Calculated properties

DFT (PBE) predicts that PdCu2AuSn2 [I4mm] has an average volume per atom of 17.9 Å3/atom.